compound & space group & system & method & remark & result & observed \\
\hline
CrNbSi & P$\bar{6}$2m, no. 189 & - & PET-OMat-S (machine-learned potential) & - & energy of formation -0.50 eV/atom & - \\
MgBaAs & I4/mmm, no. 139 & - & GGA-PBEsol & doubtful: it includes the strain energy of another functional's geometry & energy of formation -0.37 eV/atom & - \\
AlGa$_2$As$_2$Sb & Imm2, no. 44 & ε_[100] = -1.5%, uniaxial & r²SCAN & - & lowest optical phonon at the zone centre (negative if imaginary) 62.40 cm⁻¹ & - \\
Tl$_2$Sr$_2$NP & Pmmm, no. 47 & pressure: 0.5 GPa & GGA-PBE & - & volume 29.0 Å³/atom & - \\
B20 manganese monosilicide & - & - & MS2 & - & net moment 0.50 μB/atom & saturation moment per atom 0.2 μB (magnetization measurement) \\
ZrS2 & - & sheet, +0.75% uniaxial strain along a shortest lattice vector & WC & - & ionization energy 6.30 eV & - \\
PbSnGe$_2$ & Pmn2$_1$, no. 31 & -1% equibiaxial strain in (001) & PET-OMat-S (machine-learned potential) & - & volume 31.4 Å³/atom & - \\
Hg$_5$S$_4$Se & I$\bar{4}$m2, no. 119 & - & PET-OMat-S (machine-learned potential) & - & shear modulus (Hill average) 16.56 GPa; Young's modulus (Hill average) 44.46 GPa; elastic constant C11 75.27 GPa; elastic constant C12 24.64 GPa; elastic constant C13 41.21 GPa; elastic constant C33 58.70 GPa & - \\
ReFeO$_5$ & P4/n, no. 85 & - & PBE+U & - & volume 14.2 Å³/atom & - \\
Si$_7$C$_6$Ge & Cm, no. 8 & pressure: 2 GPa & GFN1-xTB (tight binding) & - & volume 12.8 Å³/atom & - \\
TiHfPb$_2$O$_6$ & Amm2, no. 38 & - & r²SCAN & - & hole mass (harmonic mean over directions) 0.584 m_e & - \\
CdMgS$_2$ & R3m, no. 160 & - & PBEsol+D3 & - & volume 23.5 Å³/atom & - \\
MoSSe & - & nanosheet, under an in-plane biaxial strain of +2.4% & HSE06@PBE & - & theoretical smallest direct gap 1.965 eV & - \\
Ti$_2$Se$_3$S$_3$ & - & nanosheet, using the Hf$_2$Se$_3$S$_3$ cell parameters & MACE-MPA-0 (machine-learned potential) & doubtful & lowest optical phonon at the zone centre (negative if imaginary) 44.96 cm⁻¹ & - \\
TaVH & Cm & +1% biaxial strain in the (001) plane & rSCAN & - & density of states within about 0.2 eV of the Fermi level 0.580 states/eV per atom; mean Fermi velocity 4.722 10⁵ m/s & - \\
CdZnSSe & P3m1 & - & PET-OMat-S (machine-learned potential) & - & volume 24.9 Å³/atom & - \\